Task: estimate the r2SCAN on HSE06 geometries result for La(Hf)–Ta(Hf) in Hf1 O2 [Pca21, #29] (charge -3, spin 1/2, about C1 symmetry, nucleus: Hf with 7 O at 2.05 to 2.20 Å, 3.44 Å from the atom with the most spin) (remark: the electron may be partly the host's own).
Answer: spin density integrated over the atom's Voronoi cell 0.009 electrons